Calculated properties

We ran PBEsol on PbS5Sn4 [I4/mmm, tetragonal] and found that its mean atomic volume is 24 A^3/atom. When AgCu2Sn [Fm-3m, cubic] (+4.5% biaxial strain parallel to (111)) is calculated with LDA, the density of states within about 0.2 eV of the Fermi energy is 0.252 states/eV per atom.